{"formula": "amorphous In-Ga-Zn oxide (In:Ga:Zn = 1:4:1)", "case": "O atom (neighbours Ga at 1.83 Å (which has 4 O), Ga at 1.86 Å (4 O); H at 2.22 Å; 2.22 Å from the defect) at interstitial H (charge 0; as H on metal; nearest metals Zn at 1.7 Å, Ga at 2.1 Å, Ga at 2.6 Å, Ga at 2.7 Å and Ga at 3.1 Å)", "xc": "LAK on r²SCAN geometries", "remark": "a learned potential made the glass; this form is never the stable one in HSE06", "isotropic ¹⁷O hyperfine coupling [MHz]": -36.9, "principal ¹⁷O hyperfine value (smallest in size) [MHz]": -21.5, "principal ¹⁷O hyperfine value (middle in size) [MHz]": -21.9, "principal ¹⁷O hyperfine value (largest in size) [MHz]": -67.4}
{"formula": "amorphous In-Ga-Zn-O (In:Ga:Zn = 3:1:2)", "case": "O atom (neighbours Zn at 2.04 Å (which has 5 O), Zn at 2.08 Å (5 O), In at 2.13 Å (4 O), In at 2.18 Å (6 O); 2.88 Å from the defect) at an O vacancy (charge +1; the missing O was bonded to 3 In; nearest metals In at 2.1 Å, In at 2.3 Å, In at 3.0 Å, Zn at 3.4 Å and Zn at 3.4 Å)", "xc": "DFT (r2SCAN)", "remark": "not checked against measurements; a learned potential made the glass; it may ionize in a larger cell; this form is never the stable one in HSE06", "isotropic ¹⁷O hyperfine coupling [MHz]": -43.2, "principal ¹⁷O hyperfine value (smallest in size) [MHz]": -35.2, "principal ¹⁷O hyperfine value (middle in size) [MHz]": -35.3, "principal ¹⁷O hyperfine value (largest in size) [MHz]": -59.1}
{"formula": "amorphous InGaZnO4", "case": "O atom (neighbours Ga at 1.86 Å (which has 4 O), Zn at 1.99 Å (4 O), Zn at 2.03 Å (4 O), In at 2.34 Å (6 O); 2.31 Å from the defect) at interstitial H (charge 0; as H on metal; nearest metals Zn at 1.7 Å, In at 1.9 Å, Ga at 2.8 Å, Zn at 2.8 Å and In at 2.9 Å)", "xc": "HSE06 on r²SCAN geometries", "remark": "a learned potential made the glass; the structure isn't a minimum in HSE06; this form is never the stable one in HSE06", "isotropic ¹⁷O hyperfine coupling [MHz]": -31.4, "principal ¹⁷O hyperfine value (smallest in size) [MHz]": -4.4, "principal ¹⁷O hyperfine value (middle in size) [MHz]": -4.5, "principal ¹⁷O hyperfine value (largest in size) [MHz]": -85.4}
{"formula": "amorphous In-Ga-Zn-O (In:Ga:Zn = 1:3:2)", "case": "O atom (neighbours Ga at 1.84 Å (which has 4 O), Ga at 1.88 Å (3 O), Zn at 2.03 Å (4 O), Zn at 2.37 Å (5 O); 2.85 Å from the defect) at an O vacancy (charge +1; the missing O was bonded to 1 In, 1 Ga and 2 Zn; nearest metals Ga at 1.6 Å, Zn at 1.8 Å, In at 2.6 Å, Zn at 2.8 Å and Ga at 3.4 Å)", "xc": "HSE06 on r²SCAN geometries", "remark": "not checked against measurements; a learned potential made the glass; this form is never the stable one in HSE06", "isotropic ¹⁷O hyperfine coupling [MHz]": -53.1, "principal ¹⁷O hyperfine value (smallest in size) [MHz]": -41.8, "principal ¹⁷O hyperfine value (middle in size) [MHz]": -42.5, "principal ¹⁷O hyperfine value (largest in size) [MHz]": -74.8}
{"formula": "amorphous In-Ga-Zn-O (In:Ga:Zn = 10:1:1)", "case": "O atom (neighbours In at 2.17 Å (which has 4 O), In at 2.18 Å (6 O), In at 2.21 Å (6 O), In at 2.39 Å (6 O); 3.0 Å from the defect) at an O vacancy (charge +1; the missing O was bonded to 3 In; nearest metals In at 2.0 Å, In at 2.2 Å, In at 2.3 Å, In at 3.1 Å and In at 3.6 Å)", "xc": "LAK on r²SCAN geometries", "remark": "not checked against measurements; a learned potential made the glass; it may ionize in a larger cell; this form is never the stable one in HSE06", "isotropic ¹⁷O hyperfine coupling [MHz]": -49.1, "principal ¹⁷O hyperfine value (smallest in size) [MHz]": -41.4, "principal ¹⁷O hyperfine value (middle in size) [MHz]": -41.8, "principal ¹⁷O hyperfine value (largest in size) [MHz]": -64.0}
{"formula": "amorphous Ga2O3", "case": "O atom (neighbours Ga at 1.87 Å (which has 4 O), Ga at 1.92 Å (5 O), Ga at 1.99 Å (6 O); 2.27 Å from the defect) at an O vacancy holding one H (charge 0; as H on metal; the missing O was bonded to 4 Ga; nearest metals Ga at 1.6 Å, Ga at 2.0 Å, Ga at 2.2 Å, Ga at 2.2 Å and Ga at 3.3 Å)", "xc": "LAK on r²SCAN geometries", "remark": "not checked against measurements; a learned potential made the glass; it may ionize in a larger cell; this form is never the stable one in HSE06", "isotropic ¹⁷O hyperfine coupling [MHz]": -42.8, "principal ¹⁷O hyperfine value (smallest in size) [MHz]": -33.7, "principal ¹⁷O hyperfine value (middle in size) [MHz]": -34.2, "principal ¹⁷O hyperfine value (largest in size) [MHz]": -60.4}
{"formula": "a-GaZnO (Ga:Zn = 1:1)", "case": "O atom (neighbours Ga at 1.90 Å (which has 4 O), Ga at 1.91 Å (3 O), Zn at 2.05 Å (4 O), Zn at 2.30 Å (5 O); 2.41 Å from the defect) at an O vacancy (charge +1; the missing O was bonded to 2 Ga and 1 Zn; nearest metals Ga at 1.6 Å, Ga at 1.8 Å, Zn at 2.5 Å, Ga at 3.0 Å and Zn at 3.3 Å)", "xc": "LAK on r²SCAN geometries", "remark": "not checked against measurements; a learned potential made the glass; this form is never the stable one in HSE06", "isotropic ¹⁷O hyperfine coupling [MHz]": -75.4, "principal ¹⁷O hyperfine value (smallest in size) [MHz]": -65.6, "principal ¹⁷O hyperfine value (middle in size) [MHz]": -66.0, "principal ¹⁷O hyperfine value (largest in size) [MHz]": -94.5}
{"formula": "amorphous In-Ga-Zn-O (In:Ga:Zn = 2:1:1)", "case": "O atom (neighbours Zn at 1.89 Å (which has 3 O), Zn at 2.01 Å (4 O), In at 2.11 Å (5 O), In at 2.27 Å (6 O); 2.7 Å from the defect) at an O vacancy (charge +1; the missing O was bonded to 2 In and 2 Zn; nearest metals Zn at 2.2 Å, In at 2.2 Å, In at 2.3 Å, Zn at 2.5 Å and Zn at 3.5 Å)", "xc": "LAK on r²SCAN geometries", "remark": "not checked against measurements; a learned potential made the glass; it may ionize in a larger cell; this form is never the stable one in HSE06", "isotropic ¹⁷O hyperfine coupling [MHz]": -58.1, "principal ¹⁷O hyperfine value (smallest in size) [MHz]": -51.3, "principal ¹⁷O hyperfine value (middle in size) [MHz]": -51.4, "principal ¹⁷O hyperfine value (largest in size) [MHz]": -71.6}
{"formula": "a-GaZnO (Ga:Zn = 2:1)", "case": "O atom (neighbours Ga at 1.84 Å (which has 4 O), Ga at 1.89 Å (3 O), Ga at 2.06 Å (5 O); 2.91 Å from the defect) at an O vacancy (charge +1; the missing O was bonded to 2 Ga and 1 Zn; nearest metals Zn at 1.6 Å, Ga at 1.7 Å, Ga at 2.7 Å, Ga at 3.2 Å and Ga at 3.5 Å)", "xc": "HSE06 on r²SCAN geometries", "remark": "not checked against measurements; a learned potential made the glass; this form is never the stable one in HSE06", "isotropic ¹⁷O hyperfine coupling [MHz]": -28.3, "principal ¹⁷O hyperfine value (smallest in size) [MHz]": -10.0, "principal ¹⁷O hyperfine value (middle in size) [MHz]": -10.7, "principal ¹⁷O hyperfine value (largest in size) [MHz]": -64.3}
{"formula": "a-InGaO (In:Ga = 1:5)", "case": "O atom (neighbours Ga at 1.86 Å (which has 4 O), Ga at 1.89 Å (5 O), Ga at 1.89 Å (4 O); H at 2.23 Å; 2.23 Å from the defect) at interstitial H (charge 0; as H on metal; nearest metals Ga at 2.1 Å, Ga at 2.1 Å, Ga at 2.6 Å, Ga at 3.0 Å and Ga at 3.1 Å)", "xc": "DFT (r2SCAN)", "remark": "a learned potential made the glass; this form is never the stable one in HSE06", "isotropic ¹⁷O hyperfine coupling [MHz]": -32.6, "principal ¹⁷O hyperfine value (smallest in size) [MHz]": -18.8, "principal ¹⁷O hyperfine value (middle in size) [MHz]": -19.2, "principal ¹⁷O hyperfine value (largest in size) [MHz]": -59.8}
{"formula": "a-GaZnO (Ga:Zn = 5:1)", "case": "O atom (neighbours Ga at 1.80 Å (which has 3 O), Ga at 1.91 Å (5 O), Zn at 1.95 Å (5 O); 2.93 Å from the defect) at an O vacancy holding one H (charge 0; as H on metal; the missing O was bonded to 3 Ga; nearest metals Ga at 1.9 Å, Ga at 1.9 Å, Ga at 2.0 Å, Ga at 3.6 Å and Zn at 3.7 Å)", "xc": "HSE06 on r²SCAN geometries", "remark": "not checked against measurements; a learned potential made the glass; this form is never the stable one in HSE06", "isotropic ¹⁷O hyperfine coupling [MHz]": -45.7, "principal ¹⁷O hyperfine value (smallest in size) [MHz]": -35.2, "principal ¹⁷O hyperfine value (middle in size) [MHz]": -35.8, "principal ¹⁷O hyperfine value (largest in size) [MHz]": -66.1}
{"formula": "amorphous In-Ga-Zn-O (In:Ga:Zn = 1:3:6)", "case": "O atom (neighbours Zn at 1.94 Å (which has 4 O), Zn at 1.97 Å (5 O), Zn at 2.02 Å (4 O), In at 2.13 Å (4 O); 3.2 Å from the defect) at an O vacancy (charge +1; the missing O was bonded to 1 In, 1 Ga and 1 Zn; nearest metals In at 2.1 Å, Ga at 2.2 Å, Zn at 2.4 Å, Zn at 3.2 Å and Ga at 3.2 Å)", "xc": "DFT (r2SCAN)", "remark": "not checked against measurements; a learned potential made the glass; it may ionize in a larger cell; this form is never the stable one in HSE06", "isotropic ¹⁷O hyperfine coupling [MHz]": -48.7, "principal ¹⁷O hyperfine value (smallest in size) [MHz]": -41.8, "principal ¹⁷O hyperfine value (middle in size) [MHz]": -42.0, "principal ¹⁷O hyperfine value (largest in size) [MHz]": -62.4}
{"formula": "amorphous In-Ga-Zn oxide (In:Ga:Zn = 1:1:4)", "case": "O atom (neighbours Zn at 1.91 Å (which has 4 O), Zn at 1.96 Å (4 O), In at 2.05 Å (3 O); 3.22 Å from the defect) at an O vacancy (charge +1; the missing O was bonded to 1 In and 2 Zn; nearest metals Zn at 1.8 Å, In at 1.9 Å, Zn at 1.9 Å, Zn at 2.9 Å and In at 3.0 Å)", "xc": "LAK on r²SCAN geometries", "remark": "not checked against measurements; a learned potential made the glass; this form is never the stable one in HSE06", "isotropic ¹⁷O hyperfine coupling [MHz]": -27.0, "principal ¹⁷O hyperfine value (smallest in size) [MHz]": -11.0, "principal ¹⁷O hyperfine value (middle in size) [MHz]": -11.6, "principal ¹⁷O hyperfine value (largest in size) [MHz]": -58.4}
{"formula": "amorphous In-Zn oxide (In:Zn = 1:2)", "case": "O atom (neighbours Zn at 1.97 Å (which has 4 O), Zn at 2.02 Å (4 O), In at 2.17 Å (4 O), In at 2.34 Å (6 O); 2.89 Å from the defect) at an O vacancy (charge +1; the missing O was bonded to 2 In and 2 Zn; nearest metals In at 2.0 Å, Zn at 2.3 Å, Zn at 2.5 Å, In at 2.7 Å and Zn at 3.2 Å)", "xc": "HSE06 on r²SCAN geometries", "remark": "not checked against measurements; a learned potential made the glass; it may ionize in a larger cell; this form is never the stable one in HSE06", "isotropic ¹⁷O hyperfine coupling [MHz]": -69.6, "principal ¹⁷O hyperfine value (smallest in size) [MHz]": -57.2, "principal ¹⁷O hyperfine value (middle in size) [MHz]": -57.5, "principal ¹⁷O hyperfine value (largest in size) [MHz]": -94.1}